Simulation summary

1. RhCo [R-3m]: optB86b-vdW net spin moment 0.00 μ_B/atom
2. RbK2MnF5 [P4/mbm]: PBE+U formation energy -2.87 eV atom⁻¹
3. NbReS4, sheet: GGA-PBE conduction band minimum below the vacuum level 4.50 eV
4. Cd3ZnS2Se2 [Pm]: GGA-PBEsol distance from sulfur to the closest atom in its first coordination shell 2.337 Å, maximum distance from S to its first-shell neighbors 2.547 Å
5. AuAg2Sn [Pmm2]: PET-OMAD-S (machine-learned potential) formation energy 0.05 eV atom⁻¹
6. 1T-PtS2, in the unit cell of PtSe2: PBE+D3(BJ) theoretical minimum direct band gap 0.580 eV
7. CdZnP4 [F222], in the unit cell of CdZnAs4: GGA-PBE Debye temperature (elastic) 268.5 K
8. Ru11Ni [P-6m2]: GFN1-xTB (tight binding) mean atomic volume 14.0 Å^3/atom
9. MgZnO2 [P3m1], +0.8% biaxial strain in the (0001) plane: PBE+D3(BJ) mean atomic volume 12.1 Å^3/atom
10. MgCd2ZnO4 [Pm], +0.8% (100) biaxial strain: MACE-MPA-0 (machine-learned potential) strain-induced change in total energy 0.710 meV per atom, average in-plane normal stress (+ tensile, − compressive) 0.971 GPa
11. InGa3Se2S2 [P3m1], at p = 2 GPa: PBE+D3(BJ) a-axis length 3.709 Å, c lattice constant 15.44 Å, volumetric mass density 4.928 g/cm³, mean nearest-neighbor separation 2.443 Å, distance from selenium to the closest atom in its first coordination shell 2.454 Å, maximum distance from Se to its first-shell neighbors 2.456 Å
12. YSc3Al2N6 [Cm], -1.5% uniaxial strain along [001]: GGA-PBE maximum distance from Sc to its first-shell neighbors 2.403 Å, mean lateral strain ε_lat 0.254 %
13. Fe [Fm-3m], antiferromagnetic order between adjacent (001) planes: GGA-PBE (remark: doubtful) net spin moment 0.00 μ_B/atom; vs experimental value: Fe (cubic): saturation moment per atom = 2.22 μB (low temperature)
14. AsF5 [I4/m], -0.8% (001) biaxial strain: PBE+D3 (remark: doubtful: it relaxed to a cell whose proportions differ from the given one's by over 8%) theoretical minimum direct band gap 3.309 eV
15. Co2NiCu [I4/mmm]: GGA-PBEsol net spin moment 0.95 μ_B/atom
16. MgHgSeTe [P3m1], in the unit cell of CdHgSeTe: GGA-PBEsol mean nearest-neighbor separation 2.671 Å, Mg-site bond length averaged over the 4 nearest neighbours 2.729 Å